Simulation summary

formula & symmetry & system & theory & remark & result \\
\hline
trigonal ordered VSe1.5Te0.5 & P3m1 & - & r2SCAN+rVV10 & doubtful: it includes the strain energy of another functional's geometry & formation energy -0.7 eV/atom \\
Cd4Mg2S3Se3 & P3m1 & - & PBEsol & - & electron effective mass 0.13 m_e \\
NbMoN2 & P-3m1 & +1.2% biaxial strain in the (10-10) plane & PBE & - & lattice constant c 5.830 Å; density 8.466 g/cm³; mean distance to the nearest neighbour 2.207 Å; shortest distance from Mo to its first shell of neighbours 2.197 Å; longest distance from Mo to its first shell of neighbours 2.204 Å; strain normal to the (10-10) plane -0.852 % \\
rhombohedral Ti2CN & R-3m & +1% (0001) biaxial strain & WC & - & density of states within about 0.2 eV of the Fermi level 0.336 states/eV per atom; mean Fermi velocity 5.856 10⁵ m/s \\
orthorhombic La2Ag3Cu3Al4 & Amm2 & -0.8% [010] uniaxial strain & r²SCAN & - & volume 18 Å³/atom \\
monoclinic HfSSe & P21/m & under uniaxial strain of +1.6% in the [001] direction, other dimensions fixed & PBE+D3(BJ) & - & mean distance to the nearest neighbour 2.580 Å; shortest distance from Hf to its first shell of neighbours 2.533 Å; longest distance from Hf to its first shell of neighbours 2.676 Å \\
rhombohedral GaSbTe3 & R3m & - & r2SCAN+rVV10 & - & density of states within about 0.2 eV of the Fermi level 0.277 states/eV per atom \\
orthorhombic VTaSi2 & Pmmm & P = 20 GPa & LDA & - & computed band gap 0.0 eV \\